Simulation summary

- am-InGaZnO4, O atom (bonded to 2 Ga and 1 Zn; 2.96 Å from the defect) at an O vacancy holding one H (charge +1; as H on metal; the missing O was bonded to 1 In, 1 Ga and 2 Zn; nearest metals Ga at 1.9 Å, In at 2.3 Å, Zn at 2.6 Å, Zn at 3.1 Å and In at 3.6 Å): HSE06 on r2SCAN geometries (remark: such values missed their lab check; a learned potential made the glass; includes a lasting rearrangement of the glass; the sign means little, as η is near 1) quadrupole coupling C_Q of ¹⁷O 4.28 MHz